With RPBE on r2SCAN geometries, we obtain for an Pb atom occupying an Pd site in amorphous Pd78Cu6Si16 (mean over sites) (remark: not checked against measurements; a learned potential made the glass; only 2 sites gave a value; sites were chosen for an easy hop of the host's atom) a binding energy to a neighbouring Pd vacancy (positive if they attract) of 0.27 eV and a barrier to hop into a neighbouring Pd vacancy of 0.38 eV.

With PBEsol on r2SCAN geometries, we obtain for Hg on Pd's site in amorphous Pd78Cu6Si16 (mean over sites) (remark: not checked against measurements; a learned potential made the glass; sites were chosen for an easy hop of the host's atom) a binding energy to a neighbouring Pd vacancy (positive if they attract) of 0.21 eV.

Calculations on an Rh atom occupying an Pd site in amorphous Pd80Si20 (mean over sites) with PBEsol on r2SCAN geometries (remark: not checked against measurements; a learned potential made the glass; some hops don't start from their lowest state; some hops differ from the host atom's; only 2 sites gave a value; sites were chosen for an easy hop of the host's atom) yield a binding energy to a neighbouring Pd vacancy (positive if they attract) of -0.11 eV.